Computed values

Within B2GP-PLYP-D3(BJ)//ωB97X-D3(BJ), the gas-phase dissociative electron attachment e⁻ + TiCl2(OEt) → TiCl(OEt) + Cl⁻ (remark: not checked against measurements) is found to have a minimum energy thermochemically required for the reaction at 0 K of 1.23 eV.

the electron-induced heterolytic cleavage PCl$_2$Br → PCl$_2$⁺ + Br⁻ in the gas phase was studied in r2SCAN-D4//ωB97X-D3(BJ) (remark: not checked against measurements), where its minimum energy thermochemically required for the reaction at 0 K equals 7.98 eV.

Within r2SCAN-D4//ωB97X-D3(BJ), the gas-phase dissociative electron attachment e⁻ + AlHMeCl → AlMeCl⁻ + H (remark: not checked against measurements) is found to have a minimum energy thermochemically required for the reaction at 0 K of 2.08 eV.

Within ωB97M-V//ωB97X-D3(BJ), the gas-phase electron-impact dissociative ionization CH$_2$BrI + e⁻ → Br⁺ + CH$_2$I + 2e⁻ is found to have a minimum energy thermochemically required for the reaction at 0 K of 14.40 eV.

Within r2SCAN-D4//ωB97X-D3(BJ), the gas-phase dissociative electron attachment e⁻ + CuCl(NH3) → Cu(NH3) + Cl⁻ (remark: not checked against measurements) is found to have a minimum energy thermochemically required for the reaction at 0 K of 1.44 eV.

Within PBE0-D3(BJ)//ωB97X-D3(BJ), the gas-phase dissociative electron attachment e⁻ + AsH2(SiMe3) → AsH2⁻ + SiMe3 (remark: not checked against measurements) is found to have a minimum energy thermochemically required for the reaction at 0 K of 1.74 eV.

the gas-phase dissociative ionization e⁻ + BCl3(OMe2) → BCl2(OMe2) + Cl⁺ + 2 e⁻ was studied in ωB97M-V//ωB97X-D3(BJ) (remark: not checked against measurements), where its minimum energy thermochemically required for the reaction at 0 K equals 18.04 eV.

the fragmentation of an isolated PtBr$_2$(CO)$_2$ molecule into PtBr$_2$(CO)⁻ and CO upon electron attachment was studied in r2SCAN-D4//ωB97X-D3(BJ) (remark: not checked against measurements), where its minimum energy thermochemically required for the reaction at 0 K equals -1.29 eV.

Within r2SCAN-D4//ωB97X-D3(BJ), the gas-phase dissociative electron attachment e⁻ + GeMe(OH) → GeMe⁻ + OH (remark: not checked against measurements) is found to have a minimum energy thermochemically required for the reaction at 0 K of 3.36 eV.

the gas-phase ion-pair formation e⁻ + NHiPr → MeCH=NH⁺ + CH3⁻ + e⁻ (parent molecule: isopropylaminyl radical) was studied in CCSD(T)//ωB97X-D3(BJ) (remark: not checked against measurements), where its minimum energy thermochemically required for the reaction at 0 K equals 10.10 eV.

Within B2GP-PLYP-D3(BJ)//ωB97X-D3(BJ), the gas-phase dissociative electron attachment e⁻ + n-C5H12 → CH3CH2CH2CH2CH2⁻ + H (parent molecule: pentane) (remark: not checked against measurements) is found to have a minimum energy thermochemically required for the reaction at 0 K of 4.33 eV.

the gas-phase dissociative ionization e⁻ + CoCl2(py) → CoCl(py) + Cl⁺ + 2 e⁻ (py: pyridine) was studied in r2SCAN-D4//ωB97X-D3(BJ) (remark: not checked against measurements), where its minimum energy thermochemically required for the reaction at 0 K equals 16.73 eV.

Within r2SCAN-D4//ωB97X-D3(BJ), the fragmentation of an isolated NbO(NH$_2$) molecule into NbO⁻ and NH$_2$ upon electron attachment (remark: not checked against measurements) is found to have a minimum energy thermochemically required for the reaction at 0 K of 2.68 eV.

Within r2SCAN-D4//ωB97X-D3(BJ), the gas-phase ion-pair formation e⁻ + GeMeCl2 → GeMeCl⁺ + Cl⁻ + e⁻ (remark: not checked against measurements) is found to have a minimum energy thermochemically required for the reaction at 0 K of 7.89 eV.

the gas-phase dissociative ionization e⁻ + Ir(allyl)(CO)2 → Ir(allyl)(CO) + CO⁺ + 2 e⁻ was studied in r2SCAN-D4//ωB97X-D3(BJ) (remark: not checked against measurements), where its minimum energy thermochemically required for the reaction at 0 K equals 16.63 eV.

Within B2GP-PLYP-D3(BJ)//ωB97X-D3(BJ), the gas-phase dissociative electron attachment e⁻ + 2-C4F6 → CF3CC + CF3⁻ (parent molecule: hexafluoro-2-butyne) (remark: not checked against measurements) is found to have a minimum energy thermochemically required for the reaction at 0 K of 3.72 eV.

the gas-phase dissociative electron attachment e⁻ + SiH(vinyl) → Si(vinyl)⁻ + H was studied in ωB97M-V//ωB97X-D3(BJ) (remark: not checked against measurements), where its minimum energy thermochemically required for the reaction at 0 K equals 2.27 eV.

the loss of H⁻ from PO$_2$H on gas-phase electron attachment to leave neutral PO$_2$ was studied in ωB97M-V//ωB97X-D3(BJ) (remark: not checked against measurements), where its minimum energy thermochemically required for the reaction at 0 K equals 2.66 eV.

the gas-phase dissociative ionization e⁻ + WOCl4(NHMe2) → WOCl4⁺ + HNMe2 + 2 e⁻ was studied in B2GP-PLYP-D3(BJ)//ωB97X-D3(BJ) (remark: not checked against measurements), where its minimum energy thermochemically required for the reaction at 0 K equals 11.49 eV.

Within B2GP-PLYP-D3(BJ)//ωB97X-D3(BJ), the gas-phase dissociative electron attachment e⁻ + SnH3(vinyl) → SnH2(vinyl) + H⁻ (remark: not checked against measurements) is found to have a minimum energy thermochemically required for the reaction at 0 K of 2.60 eV.

Within r2SCAN-D4//ωB97X-D3(BJ), the gas-phase dissociative ionization e⁻ + CoCl2Br → CoCl2 + Br⁺ + 2 e⁻ (remark: not checked against measurements) is found to have a minimum energy thermochemically required for the reaction at 0 K of 13.84 eV.

Within r2SCAN-D4//ωB97X-D3(BJ), the electron-induced heterolytic cleavage HfH$_3$ → HfH$_2$⁺ + H⁻ in the gas phase (remark: not checked against measurements) is found to have a minimum energy thermochemically required for the reaction at 0 K of 9.59 eV.

Within B2GP-PLYP-D3(BJ)//ωB97X-D3(BJ), the gas-phase ion-pair formation e⁻ + SnH2Me → SnH2⁺ (as loosely held pieces) + CH3⁻ + e⁻ (remark: not checked against measurements) is found to have a minimum energy thermochemically required for the reaction at 0 K of 9.34 eV.

Cl-atom loss on electron ionization of gaseous PClBr$_2$ (products: PBr$_2$⁺ + Cl + 2 e⁻) was studied in CCSD(T)//ωB97X-D3(BJ) (remark: not checked against measurements), where its minimum energy thermochemically required for the reaction at 0 K equals 11.56 eV.